Simulation summary

Within PBE0-D3(BJ)//ωB97X-D3(BJ), the product complex of the gas-phase abstraction TiCpCl3 + GeH3 → TiCpCl2 + GeH3Cl (spin multiplicity 2) (remark: not checked against measurements) is found to have a H − H(separated reactants) at 298 K of -98.9 kJ mol⁻¹.

Within ωB97M-V//ωB97X-D3(BJ), the product complex of the gas-phase ligand exchange Hf(N(CH3)2)4 + SiH(CH3)3 → HfH(N(CH3)2)3 + Si(CH3)3(N(CH3)2) (S = 0) (remark: not checked against measurements) is found to have a H − H(separated reactants) at 298 K of -12.9 kJ mol⁻¹.

Within ωB97M-V//ωB97X-D3(BJ), an intermediate of the gas-phase ligand exchange Ta(CH3O)5 + SiH3N(CH3)2 → Ta(N(CH3)2)(CH3O)4 + SiH3OCH3 (singlet, with both the old and the new bonds) (remark: not checked against measurements) is found to have a H − H(separated reactants) at 298 K of -72.4 kJ mol⁻¹.

the product complex of the gas-phase protolysis HfH(CH3O)3 + H2 → HfH2(CH3O)2 + CH3OH (singlet) was studied in PW6B95-D3(BJ)//ωB97X-D3(BJ) (remark: not checked against measurements), where its H − H(separated reactants) at 298 K equals 114.0 kJ mol⁻¹.

the pre-reactive complex for the oxidative addition reaction CoCl2 + N2H4 → Co(NH2)2Cl2 in the gas phase (quartet spin state) was studied in ωB97M-V//ωB97X-D3(BJ) (remark: not checked against measurements), where its H − H(separated reactants) at 298 K equals -121.5 kJ mol⁻¹.

Within PBE0-D3(BJ)//ωB97X-D3(BJ), the product complex of the gas-phase protolysis Mo(N(CH3)2)4 + N2H4 → Mo(N(CH3)2)3(NH2NH) + HN(CH3)2 (singlet) (remark: not checked against measurements) is found to have a H − H(separated reactants) at 298 K of -37.3 kJ mol⁻¹.

the reactant complex of the gas-phase protolysis Ir(acac)(cod) + HCOOH → Ir(HCOO)(cod) + Hacac (singlet; Hacac: acetylacetone (enol), acac: acetylacetonate, cod: 1,5-cyclooctadiene) was studied in PBE0-D3(BJ)//ωB97X-D3(BJ) (remark: not checked against measurements), where its H − H(separated reactants) at 298 K equals -37.2 kJ mol⁻¹.

Within r²SCAN-D4//ωB97X-D3(BJ), the product complex of the gas-phase protolysis Rh(MeCp)(chd) + HI → Rh(chd)I + MeCpH (singlet; MeCpH: 1-methylcyclopentadiene, chd: 1,3-cyclohexadiene) (remark: not checked against measurements) is found to have a H − H(separated reactants) at 298 K of -54.4 kJ mol⁻¹.

Within PBE0-D3(BJ)//ωB97X-D3(BJ), the pre-reactive complex for the protonolysis reaction Ta(CH3O)Cl4 + CH3OH → Ta(CH3O)2Cl3 + HCl in the gas phase (S = 0) (remark: not checked against measurements) is found to have a H − H(separated reactants) at 298 K of -86.8 kJ mol⁻¹.

Within PW6B95-D3(BJ)//ωB97X-D3(BJ), the pre-reaction complex of the gas-phase ligand exchange Rh(CH3)Cl2 + Al(CH3)3 → Rh(CH3)2Cl + Al(CH3)2Cl (triplet state) (remark: not checked against measurements) is found to have a H − H(separated reactants) at 298 K of -58.1 kJ mol⁻¹.

the pre-reaction complex of the gas-phase ligand exchange YCl3 + SiH2Cl2 → YHCl2 + SiHCl3 (S = 0) was studied in r²SCAN-D4//ωB97X-D3(BJ) (remark: not checked against measurements), where its H − H(separated reactants) at 298 K equals -60.1 kJ mol⁻¹.

Within PBE0-D3(BJ)//ωB97X-D3(BJ), the reactant complex (RC) for the abstraction MoCl4(g) + SiCl3(g) → MoCl3(g) + SiCl4(g) (quartet spin state) (remark: not checked against measurements) is found to have a H − H(separated reactants) at 298 K of -49.8 kJ mol⁻¹.